DFT (r2SCAN) predicts that Br bound to a monovacancy in Ru [P6_3/mmc, #194] (vacancies in equilibrium, under 1 bar of Br2, if no compound forms) (remark: not checked against measurements) has a log10 of the bromine solubility (atoms per host atom) at 100 °C of -59.0, a log10 of the bromine solubility (atoms per host atom) at 400 °C of -34.3 and a log10 of the bromine solubility (atoms per host atom) at 800 °C of -22.8.
DFT (r2SCAN) gives interstitial Br in Ir [Fm-3m, #225] (under 1 bar of Br2, if no compound forms) (remark: not checked against measurements; the small cell strains the interstitial, raising its energy) a log10 of the bromine solubility (atoms per host atom) at 100 °C of -154.7, a log10 of the bromine solubility (atoms per host atom) at 400 °C of -88.1 and a log10 of the bromine solubility (atoms per host atom) at 800 °C of -57.2.
r²SCAN+rVV10 on rescaled r²SCAN geometries predicts that interstitial Br in NiAl [Pm-3m, #221] (under 1 bar of Br2, if no compound forms) (remark: not checked against measurements; the small cell strains the interstitial, raising its energy) has a log10 of the bromine solubility (atoms per host atom) at 100 °C of -108.8, a log10 of the bromine solubility (atoms per host atom) at 400 °C of -62.2 and a log10 of the bromine solubility (atoms per host atom) at 800 °C of -40.6.
DFT (r2SCAN) gives interstitial Br in TiSi2 [Fddd, #70] (Br takes a site of Si and pushes that atom out, under 1 bar of Br2, if no compound forms) (remark: not checked against measurements) a log10 of the bromine solubility (atoms per host atom) at 100 °C of -58.6, a log10 of the bromine solubility (atoms per host atom) at 400 °C of -34.6 and a log10 of the bromine solubility (atoms per host atom) at 800 °C of -23.5.